Calculated properties

According to RPBE, orthorhombic ordered InSe0.5S0.5 [Pmn21] has an electron effective mass of 0.22 m_e. According to r2SCAN meta-GGA, orthorhombic AlNbO4 [Pnc2] (remark: doubtful) has an electron effective mass of 3.26 m_e. At the DFT (PBEsol) level, Cs2SiAsP [Ima2] shows an electron effective mass of 0.55 m_e. At the DFT (PBEsol) level, triclinic ordered K2Zn1.5Cd0.5O3 [P1] shows an electron effective mass of 0.23 m_e. At the DFT-LDA level, orthorhombic BaSrSnTiO6 [Pmmm] shows an electron effective mass of 0.40 m_e. According to r2SCAN meta-GGA, monoclinic ordered Mg0.25Zn0.125Cd0.625O [Cm] has an electron effective mass of 0.19 m_e. According to PBEsol+D3(BJ), hexagonal Al2GaB3N3As3 [P-62m] has an electron effective mass of 0.26 m_e. According to PBE+D3(BJ), a 2D form of α-HgI2 (1L) has an electron effective mass of 0.45 m_e.